DFT results

Ba2Ge3Si (P-3m1) / r2SCAN+rVV10 / energy of formation: -0.58 eV per atom
YUO4 (Fddd) / r2SCAN / energy of formation: -3.79 eV per atom
BiInWO6 (Pca2_1) / r2SCAN+rVV10 / energy of formation: -1.97 eV per atom
Y2Zr6N9 (P-31m) / r2SCAN / energy of formation: -1.89 eV per atom
PtTi16V7O40 (P-1) / r2SCAN+U / energy of formation: -2.96 eV per atom
CsSc16Hf6Te36 (P2/m) / r2SCAN+rVV10 / energy of formation: -1.29 eV per atom
ZnBe4Te5 (R3m) / r2SCAN / energy of formation: -0.46 eV per atom
ScRe3N6 (P6_3/mcm) / r2SCAN / energy of formation: -0.64 eV per atom
CrZr31O15N33 (P1) / r2SCAN / energy of formation: -2.29 eV per atom
sodium pentafluoroorthotellurate (P4/n) / r2SCAN+rVV10 / energy of formation: -2.17 eV per atom
W2MnB4 (Immm) / r2SCAN / energy of formation: -0.30 eV per atom
LaInN2 (Pnma) / r2SCAN / energy of formation: -0.81 eV per atom
Ba3Mg4Ru2 (I4/mcm) / r2SCAN+rVV10 / energy of formation: 0.26 eV per atom
Cs9K3Fe2W4O24 (P-3m1) / r2SCAN+U / energy of formation: -2.02 eV per atom
NaLaHf2S6 (C2/m) / r2SCAN / energy of formation: -1.90 eV per atom
Ca3LaFe8As8 (P4/mmm) / r2SCAN / energy of formation: -0.61 eV per atom
hexagonal gallium monosulfide / r2SCAN+rVV10 / energy of formation: -0.77 eV per atom [observed: formation enthalpy -1.01 eV/atom (298 K, combustion calorimetry)]
SrCa3O4 (Cmmm) / r2SCAN / energy of formation: -3.13 eV per atom
TiW2Au (P4/nmm) / r2SCAN / energy of formation: -0.23 eV per atom
Ir4Si3As2Te3 (Pc) / r2SCAN+rVV10 / energy of formation: -0.53 eV per atom
Ti2BC (C2/m) / LDA / energy of formation: -0.94 eV per atom
Sc2HfTiIr4 (Pmm2) / r2SCAN / energy of formation: -0.87 eV per atom
Mg3Rh2Pd2Pb (P4/mmm) / r2SCAN / energy of formation: -0.49 eV per atom
Ca3AlV12O32 (P1) / HSE06 / energy of formation: -2.61 eV per atom